In₃GaAl₃P₇ (R3m, rhombohedral), (0001)-plane biaxial strain: -2%
functional: HSE06
lattice parameter along the a axis: 3.914 Å
c-axis lattice parameter: 69.41 Å
calculated density: 3.851 g/cm³
average nearest-neighbour interatomic distance: 2.396 Å
d_min(P–first shell): 2.351 Å
largest P–ligand distance in the first coordination shell: 2.547 Å

alumina (Pnma, orthorhombic)
functional: HSE06
theoretical band gap: 5.3 eV
measured: Al2O3 (hR10, R-3c): band gap = 8.7 eV (ceramic, >99% purity)

MoCo₅Si₄ (P4/mmm, tetragonal)
functional: PBEsol
remark: without LO-TO splitting
highest-frequency Γ mode without LO–TO splitting: 403 cm⁻¹

Cd₂Sn₂STe₃ (P4/mmm, tetragonal)
functional: PET-OMAD-S (machine-learned potential)
atomic volume: 27 Å³/atom

NbNi₆Ge₆ (P6/mmm, hexagonal)
functional: PBEsol
wavenumber of the lowest-lying optical phonon at the Brillouin zone centre (negative if imaginary): -41.39 cm⁻¹

LiCuAg3Zn4 (Imm2), +0.5% biaxial strain in the (010) plane
functional: r2SCAN
largest Li–ligand distance in the first coordination shell: 2.823 Å
lattice strain Δd/d_0 of the (010) planes: -0.394 %

SrCaTi₄O₁₀ (P1, triclinic), (100)-plane biaxial strain: -3%
functional: rigid-ion Morse (force field)
atomic volume: 13 Å³/atom

TiVO4 (I41md), -1% uniaxial strain along [100]
functional: AM05
density of electronic states g(E) within roughly 0.4 eV on either side of the Fermi level: 0.335 states/eV per atom
spin polarisation near the Fermi level: 89.97 %
highest spin moment of any atom: 0.958 μ_B

Cd₃Hg₂ZnTe₆ (Cm, monoclinic), (001)-plane biaxial strain: -1.5%
functional: r2SCAN
lattice parameter along the a axis: 19.68 Å
unit-cell parameter b: 4.519 Å
c-axis lattice parameter: 9.311 Å
calculated density: 6.466 g/cm³
average nearest-neighbour interatomic distance: 2.762 Å
d_min(Zn–first shell): 2.650 Å

InAl₅P₂As₄ (P3m1, trigonal)
functional: r2SCAN
atomic volume: 23 Å³/atom

MgZrHg (P4/nmm, tetragonal), at the lattice parameters of MgZrZn
functional: PBEsol
B_0: 111 GPa

PdS₂Br₆ (P-1, triclinic), at the lattice parameters of PdS₂Cl₆
functional: HSE06
theoretical minimum direct energy gap: 2.053 eV

CuMn₂InS₄ (I-42m, tetragonal), at the lattice parameters of CuMn₂InSe₄
functional: PBEsol
remark: doubtful
hole eff. mass (directional harmonic avg.): 2.863 mₑ

ordered Hf₀.₂Ti₀.₈S₂ (P-3m1, trigonal), (0001)-plane biaxial strain: +3%
functional: vdW-DF-cx
remark: doubtful: the gap is so narrow that the bands may be crossed or inverted
theoretical minimum direct energy gap: 0.243 eV

ordered Ga₀.₈Al₀.₂As (I-4, tetragonal)
functional: LDA
CBM effective mass: 0.05 mₑ

Cd₇HgSeTe₇ (R3m, rhombohedral)
functional: r2SCAN
CBM effective mass: 0.07 mₑ

C4H5NO4Se (P-1)
functional: LDA
remark: doubtful
CBM effective mass: 2.31 mₑ

ordered MgSb₀.₅As₁.₅ (Cmc2₁, orthorhombic), at 2 GPa
functional: PBEsol
hole eff. mass (directional harmonic avg.): 0.256 mₑ

BeCu₄S₅ (R3m, rhombohedral), (11-20)-plane biaxial strain: -0.5%
functional: PBEsol
atomic volume: 16 Å³/atom

Y2Au3Si (Pmm2)
functional: r2SCAN
largest Au–ligand distance in the first coordination shell: 3.588 Å

methane (I-43m, cubic)
functional: vdW-DF
remark: without LO-TO splitting
highest-frequency Γ mode without LO–TO splitting: 3029 cm⁻¹

In₂GaSbN₄ (Amm2, orthorhombic)
functional: LAK
theoretical band gap: 0.0 eV

PbSnZn₂Te₄ (C2/m, monoclinic)
functional: BLYP
remark: doubtful: it includes the strain energy of another functional's geometry
ΔH_f: -0.2 eV per atom

Cs₂RbVOF₅ (I4mm, tetragonal)
functional: HSE06
highest spin moment of any atom: 1.046 μ_B

La₂SnBr₂ (R-3m, rhombohedral)
functional: optPBE-vdW
B_0: 21 GPa

Ti₉O₁₇ (P-1, triclinic)
functional: LDA
theoretical band gap: 0.0 eV

GaScB₂N₄ (I-4m2, tetragonal)
functional: TPSS
atomic volume: 10 Å³/atom

Mg2SiS4 (P-3m1)
functional: r2SCAN
atomic volume: 20 Å³/atom

Mn₃Fe₃Co₂Pt₂ (P4mm, tetragonal)
functional: PET-OMat-S (machine-learned potential)
atomic volume: 13 Å³/atom

hafnium germanate (I-4m2, tetragonal)
functional: r2SCAN
theoretical minimum direct energy gap: 4.086 eV

PbZrN₂ (I-42d, tetragonal)
functional: PET-MAD-S 1.6 (machine-learned potential)
atomic volume: 18 Å³/atom

MnPt₆In (P4/mmm, tetragonal)
functional: WC
remark: doubtful: it includes the strain energy of another functional's geometry
ΔH_f: -0.3 eV per atom